First-principles data

- Al₅Ga₅C₆N₂ in P3m1, #156, +3.6% shear strain between [11-20] and [1-100]: PBEsol energy relative to the unstrained cell 5.177 meV/atom, shear stress 3.919 GPa